Crystal & Space group & Case & Functional & Result \\
\hline
2H-niobium ditelluride & - & ultrathin sheet, N = 3 layers & rVV10 & energy of cleavage 0.57 J/m^2 \\
monoclinic Hf$_{4}$S$_{5}$Se$_{2}$Te & No. 8 & Br substitutional on S (site 2 of 5), 1 in every 20 substituted & rVV10 & electronic DOS in a window of about ±0.4 eV centered on the Fermi energy 0.252 states/eV per atom \\
(110) tetragonal Hf$_{2}$AgCu surface & No. 99 & t$_{film}$ = 11.7 Å & hybrid DFT (HSE06) & calculated bandgap energy 0.00 eV \\
monoclinic Mg$_{2}$Pd$_{3}$As$_{2}$ & No. 12 & neutral As vacancy defect, supercell of 28 atoms & DFT (r2SCAN) & electronic DOS in a window of about ±0.4 eV centered on the Fermi energy 0.368 states/eV per atom \\